Calculated properties

indium and niobium co-doped Hf<sub>0.5</sub>Zr<sub>0.5</sub>O<sub>2</sub>, antipolar orthorhombic phase (Pbca), at 12.5% and 12.5% of cation sites, respectively, stress-free, Hf<sub>12</sub>Zr<sub>12</sub>In<sub>4</sub>Nb<sub>4</sub>O<sub>64</sub> SQS supercell, one configuration; DFT-LDA (remark: not checked against measurements); theoretical band gap E<sub>g</sub> (counting any defect levels) 3.1 eV
amorphous ternary oxide containing indium and zinc in a mole ratio of 5 to 1, O vacancy (charge +1; the missing O was bonded to 3 In; nearest metals In at 2.0 Å, In at 2.0 Å, In at 2.3 Å, Zn at 3.4 Å and Zn at 3.5 Å); LAK on r²SCAN geometries (remark: not checked against measurements; a learned potential made the glass; it may ionize in a larger cell; this form is never the stable one in HSE06); square root of the second central moment of the full EPR spectrum due to In, Ga and H hyperfine interactions 303.1 mT; second-moment width √M<sub>2</sub> of the full In, Ga and H ESR hyperfine envelope omitting the nucleus with the largest share of M<sub>2</sub> 44.8 mT; effective fraction of the ~170-atom cell over which the spin is delocalised (participation ratio) 0.060